β-Si3N4, Ge-C pair (Ge_{Si}–C_{Si}), charge state +1, C1 symmetry by RPBE at r²SCAN's lattice => average C–N bond length over 3 bonds to the defect C 1.395 angstrom